At the GGA-PBEsol level, S on O's site in bixbyite In2O3 [Ia-3] (neutral) shows a distance from S to In (the 4th nearest In) of 2.49 Å and a stretching force constant between S and In (the 4th nearest In) of 5.9 eV/Å².